DFT results

optB88-vdW//r²SCAN+rVV10 gives the reaction N-H* + HfCl4 → N-HfCl3* + HCl at a full inhibitor layer of 1,2-ethanedithiol (bound by ethanedithiol + NH2* → C2H5S2* + NH3; 3.4 per nm²) on a-Si3N4 with 4.3 NH2/nm² and 4.3 NH/nm² (simulation cell cross-section 1.16 nm²) (remark: not checked against measurements; from a constrained structure, not a true saddle; its edge-sharing tetrahedra may be unusually reactive; one patch of a glass that a learned potential made; the reference layer relaxed to a lower form; the slab has a lower form) a transition-state energy referenced to the reactants at infinite separation of 0.71 eV, an activation barrier from the adsorbed state of 1.97 eV and a transition-state destabilization by the inhibitor (positive if raised), inhibited minus uninhibited surface at their respective best sites of 1.93 eV. r²SCAN+rVV10 predicts that the reaction O-[C4H12NSi]* + HfCp(OMe)3 → O-Hf(C5H5)(OMe)2* + [C4H12NSi]OMe (HfCp(OMe)3 = (cyclopentadienyl)trimethoxohafnium) at a full inhibitor layer of bis(dimethylamino)dimethylsilane (bound by SiMe2(NMe2)2 + H* → SiC4H12N* + C2H7N; 2.1 per nm²) on amorphous SiO2 surface with an OH density of 4.1 nm⁻² (simulation cell cross-section 1.45 nm²) (remark: not checked against measurements; an unconfirmed saddle; one patch of a glass that a learned potential made; the slab has a lower form) has a transition-state energy referenced to the reactants at infinite separation of 0.83 eV and an activation barrier from the adsorbed state of 1.59 eV.